Relaxed structures from a DFT study of an O vacancy near the interface of HfO2/SiO2 on Si(001)

They can include metastable forms and reference structures, such as a clean host or a free molecule. Learned potentials proposed many of the starting structures, and made any amorphous part.

A periodic cell (H4Hf33O129Si122, charge +2), relaxed in HSE06:
288
Lattice="10.8885 0 0 0 10.8885 0 1.0762 -0.3654 37.9438" pbc="T T T"
O 2.861 2.756 0.127
O 8.323 8.129 0.179
Si 4.034 3.88 0.311
Si 9.461 9.283 0.303
Si 1.599 1.774 0.446
Si 1.996 7.078 0.425
Si 4.088 9.411 0.43
Si 7.195 7.004 0.502
Si 7.501 1.814 0.573
Si 9.167 3.59 0.618
Si 2.819 0.078 1.624
Si 0.232 8.167 1.579
Si 8.469 0.038 1.723
Si 5.668 2.795 1.662
Si 3.025 5.481 1.743
Si 5.624 8.221 1.745
Si 8.296 5.407 1.794
Si 0.094 2.794 1.866
Si 4.261 1.4 2.984
Si 9.768 6.808 3.009
Si 1.524 9.56 3.012
Si 1.55 4.183 3.086
Si 4.343 6.827 3.137
Si 7.022 9.593 3.054
Si 9.775 1.315 3.195
Si 6.919 4.124 3.158
Si 5.618 0.047 4.386
Si 8.341 2.728 4.435
Si 2.917 2.759 4.38
Si 0.201 5.511 4.449
Si 2.907 8.212 4.386
Si 8.39 8.185 4.372
Si 0.245 -0.029 4.498
Si 5.639 5.484 4.537
Si 1.596 1.393 5.789
Si 6.971 1.386 5.775
Si 4.24 4.101 5.799
Si 9.721 4.109 5.774
Si 1.559 6.87 5.779
Si 7.048 6.854 5.805
Si 9.723 9.518 5.793
Si 4.275 9.563 5.763
Si 8.35 0.019 7.103
Si 0.201 2.747 7.127
Si 5.624 2.748 7.13
Si 2.899 5.493 7.125
Si 5.649 8.209 7.132
Si 2.939 0.035 7.155
Si 8.382 5.467 7.159
Si 11.083 8.18 7.157
Si 4.303 1.396 8.514
Si 9.703 1.379 8.467
Si 1.55 4.136 8.477
Si 6.985 4.1 8.487
Si 4.28 6.827 8.483
Si 9.734 6.827 8.526
Si 1.557 9.547 8.492
Si 7.016 9.567 8.489
Si 11.04 -0.005 9.816
Si 8.331 2.724 9.838
Si 2.94 2.802 9.817
Si 5.633 5.462 9.847
Si 2.936 8.196 9.846
Si 5.682 0.039 9.853
Si 11.088 5.461 9.868
Si 8.355 8.199 9.859
Si 1.546 1.398 11.051
Si 9.671 4.105 11.172
Si 1.569 6.837 11.204
Si 6.975 6.838 11.197
Si 4.344 9.549 11.181
Si 7.013 1.372 11.271
Si 4.3 4.118 11.252
Si 9.688 9.555 11.252
Si 2.957 0.105 12.37
Si 11.038 2.67 12.406
Si 8.332 5.492 12.543
Si 5.658 2.74 12.632
Si 2.948 5.524 12.582
Si 5.669 8.192 12.614
Si 11.09 8.19 12.56
Si 8.311 -0.025 12.683
Si 1.505 4.052 13.682
Si 1.658 9.626 13.708
Si 4.264 1.32 13.907
Si 9.767 1.343 13.908
Si 9.713 6.838 13.923
Si 7.005 4.144 13.976
Si 4.244 6.917 14.022
Si 6.982 9.494 14.141
Si 2.601 2.522 15.024
Si 10.915 5.192 15.043
Si 0.55 0.203 15.122
Si 8.705 3.002 15.147
Si 3.262 8.767 15.168
Si 5.066 10.402 15.214
Si 5.852 5.769 15.277
Si 8.212 7.862 15.453
O 1.553 1.403 15.605
O 9.822 4.101 15.674
O 7.037 6.778 15.765
H 0.809 5.808 16.139
O 3.04 3.362 16.359
O 8.1 2.26 16.483
O 11.174 10.24 16.515
H 5.329 -0.064 16.622
O 2.451 8.605 16.631
O 5.154 5.357 16.703
O 8.857 8.102 16.975
Si 1.256 9.336 17.453
Si 2.576 3.407 17.892
Si 7.85 2.722 17.995
O 10.007 5.926 17.997
O 6.455 3.537 18.062
O 1.056 3.994 18.06
Si 5.292 4.652 18.121
Si 9.764 7.515 18.179
O 11.193 8.263 18.214
O 2.658 1.917 18.499
O 9.215 3.469 18.5
O 3.797 4.221 18.62
Si 10.487 4.498 18.593
O 1.963 10.241 18.606
O 7.532 1.454 18.933
O 5.869 5.621 19.314
Si 2.063 0.744 19.392
O 9.028 7.72 19.669
O 0.575 1.24 19.847
O 6.688 10.041 19.952
Si 7.574 0.501 20.202
O 10.697 4.722 20.187
O 9.153 0.159 20.441
O 2.962 0.549 20.731
Si 6.334 5.166 20.786
Si 10.414 0.965 21.003
O 7.769 4.502 21.073
Hf 6.006 8.768 21.246
Si 9.175 7.913 21.261
O 5.256 4.11 21.427
O 7.109 1.162 21.604
O 3.216 5.736 21.642
O 6.313 6.589 21.596
Hf 9.664 4.381 21.73
O 10.283 8.883 21.764
O 10.018 2.332 21.864
O 4.214 8.192 21.972
O 2.792 3.111 22.079
Si 3.833 4.321 22.102
O 9.293 6.492 22.115
O 1.617 7.775 22.059
O 7.801 8.467 22.067
O 11.109 0.233 22.286
Si 3.029 7.169 22.348
Hf 3.158 1.003 22.597
O 5.422 10.221 22.56
O 11.237 4.679 23.081
Hf 0.755 9.227 23.112
O 2.683 10.002 23.312
Hf 7.533 6.575 23.365
Hf 6.592 0.825 23.469
O 4.848 1.879 23.533
O 1.641 1.71 23.693
O 3.82 4.492 23.785
Hf 10.449 1.485 23.89
O 8.423 1.936 24.024
O 8.831 4.786 23.955
O 6.442 4.992 24.006
O 3.312 7.119 24.015
Hf 1.811 3.719 24.104
Hf 4.475 9.176 24.159
O 5.847 7.501 24.296
Hf 10.462 5.956 24.579
O 11.46 7.771 24.562
O 8.767 7.317 24.78
O 6.474 10.116 24.796
O 10.612 10.584 24.768
Hf 4.814 5.84 24.93
Hf 7.533 3.565 25.043
O 4.046 0.193 25.232
O 11.039 2.933 25.237
O 1.424 5.409 25.291
O 6.55 1.703 25.518
Hf 4.525 2.198 25.665
O 2.701 2.964 25.866
O 3.384 8.761 25.928
Hf 1.988 7.243 26.038
O 5.573 4.104 26.111
O 10.114 6.042 26.595
O 3.729 6.125 26.574
Hf 6.824 -0.172 26.691
Hf 8.724 7.535 26.798
O 8.585 9.661 26.801
Hf 10.582 10.45 26.817
O 8.009 3.828 26.913
O 1.606 0.574 26.958
O 0.89 8.811 26.989
O 9.985 1.442 27.117
Hf 3.351 10.423 27.055
Hf 1.006 2.566 27.17
O 7.152 6.543 27.237
O 4.636 1.165 27.427
O 5.554 9.446 27.506
Hf 6.447 4.804 28.012
O 1.632 6.55 28.046
O 10.479 3.83 28.117
O 7.221 1.225 28.192
O 2.246 3.684 28.339
Hf 8.887 2.551 28.399
Hf 3.407 5.356 28.539
O 9.823 7.543 28.517
O 4.859 3.736 28.686
Hf 10.695 5.754 28.799
O 5.158 6.401 28.912
O 2.816 9.485 28.866
O 10.562 10.24 28.943
Hf 0.841 8.545 29.083
Hf 5.51 1.721 29.324
Hf 5.559 8.415 29.326
O 0.901 1.831 29.416
O 7.473 3.745 29.419
O 5.293 -0.287 29.848
O 3.605 1.456 29.916
O 7.283 8.307 30.146
O 9.251 1.92 30.27
Hf 2.32 2.965 30.292
O 11.456 6.965 30.284
O 2.73 5.129 30.352
Hf 10.872 0.492 30.642
Hf 3.418 10.343 30.623
O 9.816 4.735 30.663
O 4.382 8.519 30.922
O 1.084 9.476 30.928
O 5.912 2.538 31.232
Hf 8.019 3.293 31.448
O 1.931 0.92 31.69
Si 7.764 8.48 31.704
O 1.138 3.704 31.83
O 9.272 7.992 31.875
O 3.624 3.495 31.986
Si 10.672 4.571 32.021
O 7.159 4.984 32.052
O 7.52 10.013 32.145
Hf 11.244 7.922 32.221
O 9.893 0.166 32.326
O 2.47 7.278 32.361
Si 4.893 2.67 32.524
Hf 2.607 5.25 32.522
O 7.825 1.746 32.618
O 6.647 7.637 32.606
O 11.287 5.883 32.708
O 3.244 9.916 32.753
Si 8.387 0.271 32.917
O 4.258 1.217 32.894
O 4.818 6.05 32.924
O 9.735 3.675 33.035
Si 6.474 6.029 33.046
Si 2.77 0.558 33.071
Hf 4.123 8.021 33.056
O 5.458 3.383 33.862
O 11.154 8.808 33.96
O 1.935 0.816 34.376
O 2.532 5.26 34.449
O 8.153 0.058 34.513
O 7.22 5.939 34.475
Si 9.97 3.459 34.737
O 3.496 7.656 34.873
O 11.506 2.935 35.039
O 8.795 2.479 35.176
O 9.295 7.486 35.227
O 3.479 2.605 35.309
O 9.601 4.922 35.279
Si 5.108 2.852 35.4
Si 10.767 8.189 35.403
O 6.181 1.613 35.502
Si 1.953 2.021 35.483
Si 8.491 6.107 35.492
Si 2.49 6.504 35.494
Si 7.782 1.253 35.554
O 11.868 7.039 35.664
O 5.438 3.841 36.639
O 10.826 9.243 36.643
O 1.852 1.342 36.932
O 2.847 5.925 36.95
O 8.153 0.823 37.043
O 7.851 6.046 36.967
H 5.801 9.607 37.149
H 10.701 3.622 37.212
O 4.076 7.913 37.903

A periodic cell (H4Hf33O129Si122, charge +1, net moment 1 μB), relaxed in HSE06:
288
Lattice="10.8885 0 0 0 10.8885 0 1.0762 -0.3654 37.9438" pbc="T T T"
O 2.846 2.706 0.125
O 8.317 8.088 0.19
Si 4.023 3.828 0.285
Si 9.454 9.246 0.271
Si 1.586 1.713 0.416
Si 2 7.043 0.383
Si 4.097 9.374 0.419
Si 7.198 6.955 0.504
Si 7.501 1.778 0.56
Si 9.168 3.556 0.606
Si 0.238 8.134 1.547
Si 2.821 0.037 1.613
Si 5.667 2.76 1.646
Si 8.474 0.002 1.707
Si 3.024 5.445 1.712
Si 5.627 8.181 1.739
Si 0.095 2.75 1.845
Si 8.305 5.367 1.797
Si 4.265 1.364 2.972
Si 9.781 6.779 2.994
Si 1.525 9.52 2.997
Si 7.028 9.558 3.042
Si 1.555 4.145 3.062
Si 4.34 6.786 3.121
Si 9.778 1.278 3.182
Si 6.92 4.086 3.15
Si 5.626 0.016 4.375
Si 2.925 2.729 4.366
Si 8.347 2.692 4.427
Si 0.213 5.478 4.433
Si 2.911 8.176 4.375
Si 8.401 8.154 4.36
Si 5.643 5.453 4.526
Si 0.252 10.826 4.486
Si 1.604 1.364 5.777
Si 6.979 1.353 5.77
Si 4.247 4.071 5.792
Si 9.73 4.08 5.762
Si 1.567 6.835 5.771
Si 7.056 6.825 5.793
Si 4.283 9.532 5.752
Si 9.731 9.487 5.785
Si 2.952 0.011 7.145
Si 8.361 -0.011 7.1
Si 0.213 2.721 7.118
Si 5.636 2.722 7.124
Si 8.394 5.441 7.149
Si 2.91 5.465 7.122
Si 0.205 8.152 7.15
Si 5.662 8.183 7.124
Si 4.315 1.373 8.51
Si 9.716 1.355 8.46
Si 1.561 4.109 8.477
Si 6.999 4.076 8.482
Si 4.294 6.804 8.477
Si 9.745 6.801 8.523
Si 1.571 9.523 8.483
Si 7.027 9.541 8.489
Si 11.059 -0.025 9.81
Si 8.35 2.704 9.834
Si 2.957 2.781 9.82
Si 5.65 5.442 9.842
Si 2.954 8.178 9.84
Si 5.696 0.021 9.854
Si 11.102 5.44 9.87
Si 8.37 8.174 9.861
Si 1.564 1.376 11.053
Si 9.687 4.082 11.177
Si 1.59 6.821 11.201
Si 6.99 6.814 11.202
Si 4.357 9.533 11.183
Si 9.71 9.536 11.248
Si 7.031 1.357 11.27
Si 4.32 4.104 11.254
Si 2.971 0.086 12.383
Si 11.066 2.654 12.411
Si 5.682 2.731 12.637
Si 2.974 5.519 12.586
Si 8.343 5.464 12.552
Si 5.686 8.18 12.613
Si 11.116 8.177 12.559
Si 8.337 -0.038 12.676
Si 1.536 4.043 13.684
Si 1.675 9.61 13.731
Si 4.285 1.314 13.908
Si 9.792 1.326 13.909
Si 9.736 6.819 13.907
Si 7.019 4.126 14.005
Si 4.263 6.92 14.035
Si 7.01 9.481 14.131
Si 2.632 2.525 15.04
Si 10.94 5.184 15.039
Si 0.572 0.196 15.144
Si 8.735 2.977 15.16
Si 3.292 8.781 15.198
Si 5.104 10.402 15.209
Si 5.869 5.774 15.295
Si 8.251 7.853 15.439
O 1.576 1.404 15.588
O 9.847 4.091 15.653
O 7.075 6.773 15.754
H 0.833 5.806 16.13
O 3.059 3.342 16.385
O 8.187 2.212 16.502
H 5.379 -0.06 16.612
O 11.224 10.272 16.557
O 5.147 5.416 16.717
O 2.516 8.677 16.679
O 8.924 8.111 16.934
Si 1.309 9.386 17.515
Si 2.601 3.406 17.927
O 6.488 3.555 17.915
Si 7.882 2.741 17.991
O 10.056 5.949 17.997
O 1.084 4.009 18.073
Si 5.327 4.656 18.113
Si 9.81 7.539 18.169
O 11.245 8.278 18.213
O 9.234 3.511 18.491
O 2.678 1.928 18.556
O 3.838 4.224 18.618
Si 10.518 4.523 18.623
O 1.982 10.28 18.694
O 7.504 1.529 18.97
O 5.949 5.569 19.309
Si 2.072 0.789 19.499
O 9.043 7.786 19.619
O 0.567 1.295 19.877
O 6.678 10.118 19.985
O 10.729 4.753 20.207
Si 7.546 0.588 20.257
O 9.131 0.282 20.494
Si 6.378 5.2 20.819
O 2.928 0.641 20.865
Si 10.413 1.059 21.054
O 7.824 4.578 21.152
Si 9.21 8.012 21.211
Hf 6.007 8.825 21.278
O 5.286 4.177 21.478
O 6.347 6.674 21.528
O 7.065 1.254 21.643
O 10.352 8.977 21.648
O 3.269 5.8 21.703
Hf 9.744 4.505 21.815
O 10.057 2.443 21.911
O 4.179 8.269 21.966
O 7.848 8.563 22.024
O 9.33 6.6 22.061
O 2.847 3.204 22.22
Si 3.9 4.41 22.233
O 1.578 7.747 22.17
O 11.092 0.317 22.332
Si 3.03 7.222 22.409
O 5.453 10.271 22.587
Hf 3.119 1.075 22.77
Hf 0.705 9.266 23.141
O 11.289 4.859 23.18
Hf 7.583 6.637 23.296
O 2.607 10.001 23.304
Hf 6.581 0.883 23.522
O 4.881 1.952 23.594
O 1.59 1.864 23.752
Hf 10.446 1.584 23.932
O 3.861 4.645 23.891
O 6.485 5.035 23.891
O 8.411 2.012 24.017
O 8.865 4.892 23.965
O 3.352 7.233 24.084
O 5.908 7.618 24.119
Hf 4.457 9.22 24.129
Hf 1.853 3.866 24.197
O 10.641 -0.238 24.727
O 11.459 7.833 24.673
Hf 10.419 6.039 24.773
O 8.739 7.47 24.756
O 6.214 10.192 24.91
Hf 7.528 3.629 25.034
Hf 5.058 5.955 25.038
O 3.702 0.366 25.108
O 11 3.106 25.265
O 6.574 1.719 25.544
O 1.355 5.501 25.524
Hf 4.533 2.189 25.728
O 2.724 3.039 25.915
O 5.609 4.05 25.994
Hf 2.151 7.344 26.023
O 3.685 8.807 26.041
O 3.763 6.062 26.546
O 6.744 6.306 26.482
O 8.621 9.812 26.509
O 9.691 6.034 26.666
Hf 8.29 7.669 26.709
Hf 6.819 -0.203 26.765
Hf 10.534 10.514 26.777
O 1.459 0.802 26.861
O 7.998 3.783 26.94
O 1.21 9.121 26.897
Hf 3.012 10.484 26.939
O 9.929 1.521 27.048
Hf 0.938 2.747 27.163
O 4.717 0.864 27.359
O 6.512 8.86 27.574
Hf 6.432 4.808 27.897
O 1.939 6.94 28.084
O 7.272 1.161 28.207
O 10.396 3.946 28.209
O 9.784 7.87 28.18
O 2.225 3.826 28.337
Hf 8.875 2.527 28.413
O 4.878 3.606 28.449
Hf 3.344 5.502 28.523
Hf 9.954 5.841 28.802
O 5.267 6.348 28.867
O 2.737 9.72 28.889
O 10.576 10.333 28.856
Hf 11.654 8.515 28.985
Hf 5.577 1.821 29.24
O 0.903 1.878 29.349
O 7.289 3.515 29.419
Hf 5.744 8.321 29.387
O 5.401 10.491 29.679
O 3.694 1.486 29.886
O 11.102 6.887 30.105
Hf 2.341 2.972 30.208
O 9.262 1.904 30.289
O 7.361 8.079 30.343
O 2.927 5.098 30.4
Hf 3.586 10.356 30.542
Hf 10.872 0.486 30.587
O 9.511 4.693 30.737
O 4.4 8.47 30.883
O 11.739 9.344 30.873
O 5.82 2.501 31.24
Hf 7.902 3.235 31.433
O 1.912 0.829 31.599
O 1.03 3.7 31.632
Si 7.708 8.349 31.909
Si 10.554 4.507 31.957
O 3.466 3.355 32.078
O 7.055 4.914 32.102
O 9.172 7.801 32.155
Hf 11.161 7.854 32.172
O 7.474 9.907 32.237
O 9.857 0.093 32.265
O 2.386 7.199 32.264
Si 4.797 2.575 32.519
Hf 2.498 5.173 32.483
O 7.767 1.662 32.596
O 11.223 5.803 32.63
O 3.171 9.816 32.682
O 4.226 1.079 32.84
O 6.502 7.57 32.754
Si 8.377 0.21 32.903
Si 2.71 0.452 32.993
O 9.732 3.583 33.042
O 4.715 5.942 32.956
Hf 4.043 7.937 32.978
Si 6.361 5.927 33.117
O 5.409 3.275 33.847
O 11.148 8.71 33.938
O 1.898 0.756 34.31
O 2.434 5.203 34.429
O 8.2 0.022 34.516
O 7.16 5.829 34.526
Si 9.958 3.405 34.719
O 3.401 7.614 34.815
O 11.486 2.858 35.046
O 8.77 2.453 35.196
O 9.244 7.429 35.238
O 3.462 2.503 35.309
O 9.594 4.871 35.269
Si 1.931 1.929 35.447
Si 5.088 2.76 35.385
Si 10.726 8.121 35.379
Si 7.785 1.202 35.547
O 6.175 1.536 35.506
Si 8.463 6.034 35.492
Si 2.431 6.452 35.457
O 11.81 6.972 35.707
O 5.419 3.768 36.615
O 10.786 9.199 36.611
O 1.846 1.247 36.905
O 2.851 5.893 36.913
O 8.15 0.773 37.043
O 7.854 5.971 36.986
H 5.817 9.579 37.148
H 10.709 3.602 37.208
O 4.089 7.878 37.884

A periodic cell (H4Hf33O129Si122), relaxed in HSE06:
288
Lattice="10.8885 0 0 0 10.8885 0 1.0762 -0.3654 37.9438" pbc="T T T"
O 2.859 2.715 0.157
O 8.325 8.105 0.216
Si 4.036 3.838 0.288
Si 9.469 9.258 0.263
Si 1.599 1.718 0.418
Si 2.013 7.048 0.369
Si 4.111 9.386 0.425
Si 7.208 6.965 0.5
Si 7.513 1.789 0.571
Si 9.18 3.566 0.616
Si 0.25 8.14 1.539
Si 2.832 0.046 1.62
Si 8.489 0.009 1.71
Si 5.678 2.772 1.655
Si 3.033 5.455 1.71
Si 5.639 8.188 1.744
Si 8.312 5.377 1.8
Si 0.106 2.753 1.85
Si 4.276 1.372 2.977
Si 9.792 6.788 2.992
Si 1.533 9.523 2.996
Si 7.04 9.566 3.043
Si 1.565 4.152 3.061
Si 4.346 6.794 3.122
Si 9.788 1.285 3.188
Si 6.929 4.096 3.156
Si 5.635 0.021 4.377
Si 2.932 2.735 4.369
Si 8.354 2.699 4.43
Si 0.22 5.483 4.431
Si 2.918 8.182 4.378
Si 8.41 8.16 4.361
Si 5.648 5.461 4.529
Si 0.261 10.829 4.488
Si 1.611 1.368 5.778
Si 6.986 1.358 5.773
Si 4.253 4.076 5.795
Si 9.738 4.085 5.763
Si 1.573 6.84 5.772
Si 7.063 6.832 5.795
Si 4.29 9.537 5.753
Si 9.738 9.492 5.787
Si 2.957 0.014 7.146
Si 8.366 -0.007 7.102
Si 0.218 2.724 7.119
Si 5.641 2.725 7.126
Si 2.914 5.468 7.124
Si 5.667 8.187 7.125
Si 8.398 5.444 7.15
Si 0.21 8.154 7.152
Si 4.318 1.376 8.511
Si 9.72 1.358 8.462
Si 1.565 4.112 8.478
Si 7.003 4.079 8.483
Si 4.298 6.806 8.478
Si 9.748 6.803 8.524
Si 1.575 9.525 8.484
Si 7.032 9.543 8.491
Si 11.061 -0.024 9.812
Si 8.351 2.704 9.836
Si 2.958 2.783 9.821
Si 5.652 5.443 9.844
Si 2.956 8.179 9.841
Si 5.698 0.022 9.854
Si 11.103 5.44 9.87
Si 8.372 8.174 9.862
Si 1.565 1.378 11.055
Si 9.688 4.082 11.179
Si 1.59 6.82 11.201
Si 6.991 6.814 11.204
Si 4.358 9.534 11.184
Si 9.711 9.535 11.248
Si 7.031 1.357 11.271
Si 4.321 4.104 11.255
Si 2.972 0.087 12.384
Si 11.064 2.653 12.413
Si 5.68 2.729 12.639
Si 2.972 5.517 12.587
Si 8.342 5.461 12.554
Si 5.685 8.179 12.614
Si 11.114 8.173 12.559
Si 8.335 -0.041 12.677
Si 1.534 4.042 13.686
Si 1.674 9.607 13.726
Si 4.282 1.313 13.912
Si 9.788 1.323 13.908
Si 9.735 6.816 13.909
Si 7.016 4.123 14.006
Si 4.261 6.92 14.033
Si 7.009 9.477 14.133
Si 2.626 2.521 15.046
Si 10.937 5.18 15.043
Si 0.565 0.186 15.14
Si 8.727 2.968 15.165
Si 3.287 8.778 15.199
Si 5.102 10.399 15.211
Si 5.861 5.768 15.297
Si 8.248 7.848 15.443
O 1.569 1.395 15.575
O 9.842 4.084 15.641
O 7.068 6.768 15.744
H 0.83 5.801 16.134
O 3.04 3.335 16.389
O 8.177 2.199 16.497
O 11.215 10.259 16.545
H 5.378 -0.064 16.612
O 5.13 5.409 16.708
O 2.507 8.672 16.671
O 8.921 8.105 16.928
Si 1.3 9.379 17.517
Si 2.582 3.398 17.937
O 6.47 3.544 17.883
Si 7.864 2.729 17.991
O 10.043 5.939 17.986
O 1.066 4.004 18.068
Si 5.316 4.648 18.11
Si 9.8 7.528 18.176
O 11.238 8.264 18.2
O 9.218 3.503 18.471
O 2.659 1.919 18.556
O 3.825 4.218 18.61
Si 10.499 4.516 18.634
O 1.973 10.278 18.681
O 7.474 1.517 18.96
O 5.946 5.563 19.289
Si 2.061 0.779 19.513
O 9.029 7.785 19.608
O 11.443 1.278 19.882
O 6.658 10.1 19.971
O 10.707 4.745 20.208
Si 7.529 0.567 20.25
O 9.12 0.274 20.458
Si 6.372 5.199 20.809
O 2.924 0.619 20.862
Si 10.389 1.048 21.056
O 7.812 4.549 21.105
Si 9.194 8.009 21.209
Hf 5.988 8.819 21.291
O 5.266 4.181 21.447
O 6.357 6.676 21.499
O 7.06 1.232 21.635
O 10.35 8.962 21.625
O 3.244 5.79 21.68
Hf 9.713 4.489 21.827
O 10.036 2.434 21.897
O 4.151 8.255 21.907
O 9.302 6.59 22.04
O 7.842 8.575 22.021
O 2.838 3.182 22.185
Si 3.877 4.399 22.207
O 1.555 7.731 22.163
O 11.048 0.3 22.335
Si 3.013 7.214 22.39
O 5.414 10.276 22.578
Hf 3.123 1.061 22.779
Hf 0.691 9.254 23.142
O 11.272 4.845 23.16
Hf 7.573 6.65 23.309
O 2.587 9.986 23.289
Hf 6.571 0.869 23.523
O 4.881 1.956 23.573
O 1.578 1.85 23.729
O 6.47 5.036 23.84
Hf 10.432 1.57 23.946
O 3.835 4.632 23.86
O 8.851 4.886 23.943
O 8.4 2.001 24.003
O 3.344 7.233 24.061
O 5.883 7.624 24.068
Hf 4.44 9.217 24.133
Hf 1.834 3.859 24.184
O 11.454 7.838 24.673
O 10.637 10.639 24.732
Hf 10.409 6.045 24.758
O 8.732 7.46 24.754
O 6.211 10.178 24.897
Hf 7.495 3.623 25.019
Hf 5.041 5.937 25.007
O 3.705 0.356 25.074
O 10.994 3.095 25.258
O 6.567 1.699 25.527
O 1.358 5.502 25.493
Hf 4.527 2.213 25.708
O 2.707 3.035 25.895
O 5.584 4.029 25.926
Hf 2.152 7.337 26.032
O 3.692 8.803 26.034
O 6.711 6.296 26.38
O 3.755 6.049 26.522
O 8.606 9.829 26.514
O 9.714 6.007 26.63
Hf 8.27 7.647 26.743
Hf 6.815 -0.201 26.758
Hf 10.527 10.481 26.79
O 1.453 0.803 26.853
O 7.98 3.764 26.913
O 1.245 9.133 26.885
Hf 3.008 10.493 26.925
O 9.932 1.501 27.051
Hf 0.932 2.747 27.166
O 4.687 0.921 27.349
O 6.51 8.852 27.553
Hf 6.543 4.943 27.916
O 1.985 6.954 28.096
O 9.881 7.91 28.066
O 7.258 1.174 28.186
O 10.377 3.942 28.201
O 2.248 3.809 28.326
Hf 8.874 2.528 28.399
O 4.92 3.704 28.473
Hf 3.396 5.485 28.509
Hf 9.875 5.865 28.726
O 5.267 6.399 28.858
O 2.747 9.754 28.882
O 10.595 10.335 28.864
Hf 11.676 8.504 28.982
Hf 5.593 1.912 29.204
O 0.915 1.883 29.352
O 7.297 3.487 29.428
Hf 5.796 8.344 29.388
O 5.414 10.49 29.638
O 3.732 1.522 29.901
O 11.011 6.945 30.113
Hf 2.351 2.979 30.203
O 9.265 1.88 30.278
O 2.917 5.109 30.387
O 7.402 8.184 30.381
Hf 3.622 10.376 30.516
Hf 10.885 0.49 30.58
O 9.515 4.654 30.765
O 4.426 8.487 30.883
O 11.761 9.357 30.878
O 5.845 2.507 31.25
Hf 7.92 3.248 31.417
O 1.933 0.85 31.599
O 1.054 3.698 31.65
Si 10.572 4.501 31.965
Si 7.713 8.399 31.952
O 3.493 3.382 32.077
O 7.067 4.924 32.11
Hf 11.149 7.859 32.137
O 2.395 7.213 32.248
O 9.163 7.835 32.234
O 9.874 0.096 32.273
O 7.464 9.948 32.314
Si 4.817 2.595 32.516
Hf 2.508 5.188 32.463
O 7.807 1.702 32.636
O 11.238 5.811 32.618
O 3.204 9.838 32.682
O 6.498 7.592 32.764
Si 8.407 0.244 32.925
O 4.243 1.111 32.87
Hf 4.053 7.954 32.95
Si 2.732 0.47 32.985
O 4.727 5.953 32.958
O 9.778 3.588 33.084
Si 6.373 5.944 33.113
O 5.423 3.296 33.856
O 11.185 8.705 33.934
O 1.92 0.774 34.309
O 2.438 5.217 34.422
O 8.26 0.059 34.547
O 7.181 5.849 34.526
Si 9.988 3.429 34.742
O 3.417 7.632 34.809
O 11.511 2.872 35.092
O 3.485 2.512 35.342
O 8.799 2.492 35.259
O 9.624 4.897 35.297
O 9.265 7.45 35.262
Si 5.109 2.775 35.383
Si 2.451 6.468 35.439
Si 10.756 8.132 35.369
O 6.204 1.559 35.522
Si 1.954 1.936 35.451
Si 8.483 6.053 35.488
Si 7.815 1.233 35.562
O 11.834 6.989 35.74
O 5.434 3.777 36.628
O 10.8 9.212 36.612
O 1.87 1.242 36.912
O 2.883 5.904 36.901
O 7.864 5.99 36.987
O 8.154 0.784 37.066
H 10.731 3.619 37.227
H 5.835 9.594 37.16
O 4.102 7.892 37.898
